Computed values

- bare Cu2O(111), ordered monolayer of C6H6O (R-OH → RO* + H*, R = phenyl, H* on a surface anion), 4.84 molecules per nm², 3 per cell: rev-vdW-DF2 (remark: this kind of calculation missed its lab check; a non-stoichiometric surface may be more stable; not every molecule is bonded to the surface; protons moved, so the layer isn't quite the equation's product; includes a rearrangement of the surface) molecular layer thickness, taken as the vertical distance from the uncoated surface's top atom to the layer's top atom, H not counted 4.7 angstrom
- pristine TiN(100), reaction Hf(NMe2)4 → C8H23HfN4* + H* (by C-H scission, on the surface's metal atoms; Hf(NMe2)4 = tetrakis(dimethylamido)hafnium) at a full inhibitor layer of bis(dimethylamino)dimethylsilane (bound by SiMe2(NMe2)2 → SiC4H12N* + C2H6N*; 1.1 per nm²), less one molecule per cell,, 1.78 nm² periodic slab model: r²SCAN+rVV10 (remark: not checked against measurements) E_TS relative to the separated reactants -0.64 eV, activation energy E_a referenced to the adsorbed state 2.43 eV, change in transition-state energy due to the inhibitor (inhibited − uninhibited, most favorable site on each) 1.43 eV
- beta-Ga2O3 (C2/m), C interstitial defect, M_tot = 1 μ_B at q = +3, M_tot = 0 μ_B at q = +2, metastable state at q = +3: DD-r²SCAN (remark: one charge is never the lowest (negative U)) triple donor level (3+/2+) above E_v 1.62 eV, triple donor level (3+/2+) below E_c 3.93 eV
- diamond cubic Si (Fd-3m), Sb on Si's site next to interstitial Si, charge 0, spin 1/2, about Cs symmetry, nucleus: Si with 4 Si at 2.35 to 2.41 Å, 3.21 Å from the atom with the most spin, mean of 2 alike: DD-PBE0 on HSE06 geometries spin density integrated over the atom's Voronoi cell 0.027 electrons